First-principles data

Compound, Symmetry, Theory, Result, experiment
TaGaPbO₅, C2/c, r2SCAN, n-type DOS effective mass 2.5 mₑ; conduction-band effective DOS at room temperature 9.8e+19 per cm³; CB1–CB2 separation 0.18 eV; hole eff. mass 0.77 mₑ; hole DOS effective mass 0.87 mₑ; N_V (300 K) 2e+19 per cm³, -
C₁₀H₁₀Cl₂N₂OS, P1̄, r2SCAN+rVV10, n-type DOS effective mass 7.2 mₑ; conduction-band effective DOS at room temperature 4.9e+20 per cm³; CB1–CB2 separation 0.08 eV; hole eff. mass 25 mₑ; hole DOS effective mass 15 mₑ; N_V (300 K) 1.5e+21 per cm³, -
Li4PtRuO6, C2, r2SCAN, n-type DOS effective mass 6.3 mₑ; conduction-band effective DOS at room temperature 4e+20 per cm³; energy separation to the next conduction band of the same spin 0.12 eV; hole eff. mass 8.9 mₑ; hole DOS effective mass 8.7 mₑ; N_V (300 K) 6.4e+20 per cm³, -
MnP₂O₆, C2/c, r2SCAN+U, n-type DOS effective mass 0.32 mₑ; conduction-band effective DOS at room temperature 4.4e+18 per cm³; energy separation to the next conduction band of the same spin 0.82 eV; energy offset to the CBM of the other spin channel 0.23 eV; hole eff. mass 44 mₑ; hole DOS effective mass 11 mₑ, -
PuLaH₅, Cc, r2SCAN, n-type DOS effective mass 2.6 mₑ; conduction-band effective DOS at room temperature 1e+20 per cm³; energy separation to the next conduction band of the same spin 0.01 eV; hole eff. mass 4.5 mₑ; hole DOS effective mass 8.2 mₑ; N_V (300 K) 5.9e+20 per cm³, -
ordered Ba₀.₅Ca₀.₅Se, P6₃/mmc, r2SCAN+rVV10, n-type DOS effective mass 1.3 mₑ; conduction-band effective DOS at room temperature 3.7e+19 per cm³; CB1–CB2 separation 0.62 eV; hole eff. mass 0.50 mₑ; hole DOS effective mass 0.65 mₑ; N_V (300 K) 1.3e+19 per cm³, -
TiCa₂GeO₆, P4/mmm, r2SCAN, n-type DOS effective mass 4.0 mₑ; conduction-band effective DOS at room temperature 2e+20 per cm³; CB1–CB2 separation 0.00 eV; hole eff. mass 1.8 mₑ; hole DOS effective mass 4.2 mₑ; N_V (300 K) 2.2e+20 per cm³, -
Ba2Mn2TiSi2O9(PO4), P-1, r2SCAN+U, n-type DOS effective mass 2.6 mₑ; conduction-band effective DOS at room temperature 1.1e+20 per cm³; energy separation to the next conduction band of the same spin 0.57 eV; energy offset to the CBM of the other spin channel 2.18 eV; hole eff. mass 8.9 mₑ; hole DOS effective mass 6.0 mₑ, -
SrCaCoO4, P-1, r2SCAN+U, n-type DOS effective mass 29 mₑ; conduction-band effective DOS at room temperature 3.9e+21 per cm³; energy separation to the next conduction band of the same spin 0.00 eV; hole eff. mass 14 mₑ; hole DOS effective mass 13 mₑ; N_V (300 K) 1.2e+21 per cm³, -
C13H17NO4, P-1, r2SCAN+rVV10, n-type DOS effective mass 5.8 mₑ; conduction-band effective DOS at room temperature 3.5e+20 per cm³; CB1–CB2 separation 0.11 eV; hole eff. mass 6.9 mₑ; hole DOS effective mass 7.1 mₑ; N_V (300 K) 4.8e+20 per cm³, -
Na2SbB3O8, P21/c, r2SCAN, n-type DOS effective mass 0.67 mₑ; conduction-band effective DOS at room temperature 1.4e+19 per cm³; CB1–CB2 separation 0.48 eV; hole eff. mass 19 mₑ; hole DOS effective mass 17 mₑ; N_V (300 K) 1.7e+21 per cm³, -
MgP₄, P2₁/c, r2SCAN, n-type DOS effective mass 0.84 mₑ; conduction-band effective DOS at room temperature 1.9e+19 per cm³; CB1–CB2 separation 0.69 eV; hole eff. mass 0.50 mₑ; hole DOS effective mass 0.54 mₑ; N_V (300 K) 1e+19 per cm³, -
CsCdAsSe3, P21/c, r2SCAN+rVV10, n-type DOS effective mass 5.3 mₑ; conduction-band effective DOS at room temperature 3e+20 per cm³; CB1–CB2 separation 0.00 eV; hole eff. mass 2.2 mₑ; hole DOS effective mass 3.9 mₑ; N_V (300 K) 1.9e+20 per cm³, -
VLaO₃, Imma, r2SCAN+U, n-type DOS effective mass 7.0 mₑ; conduction-band effective DOS at room temperature 4.6e+20 per cm³; energy separation to the next conduction band of the same spin 0.00 eV; hole eff. mass 5.9 mₑ; hole DOS effective mass 13 mₑ; N_V (300 K) 1.2e+21 per cm³, "VLaO3 (Pnma): hole mass = 17 m_e (polycrystal, from transport data)"
Sn₅Tl₄S₁₂, P1̄, r2SCAN+rVV10, n-type DOS effective mass 1.2 mₑ; conduction-band effective DOS at room temperature 3.3e+19 per cm³; CB1–CB2 separation 0.05 eV; hole eff. mass 2.4 mₑ; hole DOS effective mass 2.2 mₑ; N_V (300 K) 8.1e+19 per cm³, -
BH3Se, Pmc21, r2SCAN+rVV10, n-type DOS effective mass 1.2 mₑ; conduction-band effective DOS at room temperature 3.4e+19 per cm³; CB1–CB2 separation 0.13 eV; hole eff. mass 1.7 mₑ; hole DOS effective mass 3.7 mₑ; N_V (300 K) 1.8e+20 per cm³, -
RhTb₆Br₁₀, P1̄, r2SCAN+rVV10, n-type DOS effective mass 4.5 mₑ; conduction-band effective DOS at room temperature 2.4e+20 per cm³; energy separation to the next conduction band of the same spin 0.53 eV; energy offset to the CBM of the other spin channel 0.60 eV; hole eff. mass 1.2 mₑ; hole DOS effective mass 1.5 mₑ, -
RaCs₂I₄, C2/m, r2SCAN+rVV10, n-type DOS effective mass 0.68 mₑ; conduction-band effective DOS at room temperature 1.4e+19 per cm³; CB1–CB2 separation 1.17 eV; hole eff. mass 1.2 mₑ; hole DOS effective mass 1.5 mₑ; N_V (300 K) 4.6e+19 per cm³, -
Sr3WO5Cl2, Cmcm, r2SCAN, n-type DOS effective mass 4.7 mₑ; conduction-band effective DOS at room temperature 2.6e+20 per cm³; CB1–CB2 separation 0.02 eV; hole eff. mass 2.1 mₑ; hole DOS effective mass 4.3 mₑ; N_V (300 K) 2.2e+20 per cm³, -
ScBa₂O₃F, P4/nmm, r2SCAN, n-type DOS effective mass 0.70 mₑ; conduction-band effective DOS at room temperature 1.5e+19 per cm³; CB1–CB2 separation 0.56 eV; hole eff. mass 2.3 mₑ; hole DOS effective mass 4.3 mₑ; N_V (300 K) 2.3e+20 per cm³, -
BaCu2V2O8, I-42d, r2SCAN, n-type DOS effective mass 16 mₑ; conduction-band effective DOS at room temperature 1.7e+21 per cm³; energy separation to the next conduction band of the same spin 0.00 eV; hole eff. mass 19 mₑ; hole DOS effective mass 13 mₑ; N_V (300 K) 1.2e+21 per cm³, -
VMg₄O₅, I4/m, r2SCAN+U, n-type DOS effective mass 0.38 mₑ; conduction-band effective DOS at room temperature 5.8e+18 per cm³; energy separation to the next conduction band of the same spin 1.24 eV; hole eff. mass 30 mₑ; hole DOS effective mass 37 mₑ; N_V (300 K) 5.5e+21 per cm³, -
Ca₂AgNaBr₆, R3, r2SCAN+rVV10, n-type DOS effective mass 0.38 mₑ; conduction-band effective DOS at room temperature 5.9e+18 per cm³; CB1–CB2 separation 1.25 eV; hole eff. mass 7.8 mₑ; hole DOS effective mass 11 mₑ; N_V (300 K) 9.8e+20 per cm³, -
ZrMgNa₂Te₄, P2/m, r2SCAN+rVV10, n-type DOS effective mass 0.82 mₑ; conduction-band effective DOS at room temperature 1.9e+19 per cm³; CB1–CB2 separation 0.96 eV; hole eff. mass 0.47 mₑ; hole DOS effective mass 1.2 mₑ; N_V (300 K) 3.5e+19 per cm³, -
MoPdRb₂S₄, Fddd, r2SCAN+rVV10, n-type DOS effective mass 2.6 mₑ; conduction-band effective DOS at room temperature 1e+20 per cm³; CB1–CB2 separation 0.00 eV; hole eff. mass 1.7 mₑ; hole DOS effective mass 2.5 mₑ; N_V (300 K) 9.9e+19 per cm³, -
α-Na₃PO₄, -, r2SCAN, n-type DOS effective mass 0.52 mₑ; conduction-band effective DOS at room temperature 9.3e+18 per cm³; CB1–CB2 separation 1.12 eV; hole eff. mass 29 mₑ; hole DOS effective mass 24 mₑ; N_V (300 K) 3e+21 per cm³, -
MgSrBaP₂, Cmc2₁, r2SCAN+rVV10, n-type DOS effective mass 0.49 mₑ; conduction-band effective DOS at room temperature 8.7e+18 per cm³; CB1–CB2 separation 0.93 eV; hole eff. mass 0.80 mₑ; hole DOS effective mass 1.1 mₑ; N_V (300 K) 2.9e+19 per cm³, -
CaSiF₆, R3̄, r2SCAN, n-type DOS effective mass 0.59 mₑ; conduction-band effective DOS at room temperature 1.1e+19 per cm³; CB1–CB2 separation 1.45 eV; hole eff. mass 45 mₑ; hole DOS effective mass 50 mₑ; N_V (300 K) 8.8e+21 per cm³, -
FrK5I6, C2/m, r2SCAN+rVV10, n-type DOS effective mass 0.34 mₑ; conduction-band effective DOS at room temperature 4.9e+18 per cm³; CB1–CB2 separation 1.34 eV; hole eff. mass 2.7 mₑ; hole DOS effective mass 3.0 mₑ; N_V (300 K) 1.3e+20 per cm³, -
C₂₀H₁₂N₂O₄Pb, P1̄, r2SCAN+rVV10, n-type DOS effective mass 4.4 mₑ; conduction-band effective DOS at room temperature 2.3e+20 per cm³; CB1–CB2 separation 0.17 eV; hole eff. mass 4.4 mₑ; hole DOS effective mass 5.9 mₑ; N_V (300 K) 3.6e+20 per cm³, -
LiAg₂BF₆, P1, r2SCAN, n-type DOS effective mass 0.81 mₑ; conduction-band effective DOS at room temperature 1.8e+19 per cm³; CB1–CB2 separation 4.69 eV; hole eff. mass 4.6 mₑ; hole DOS effective mass 7.1 mₑ; N_V (300 K) 4.7e+20 per cm³, -
V₄CaO₈, Cm, r2SCAN+U, n-type DOS effective mass 4.2 mₑ; conduction-band effective DOS at room temperature 2.1e+20 per cm³; energy separation to the next conduction band of the same spin 0.11 eV; hole eff. mass 11 mₑ; hole DOS effective mass 11 mₑ; N_V (300 K) 8.6e+20 per cm³, -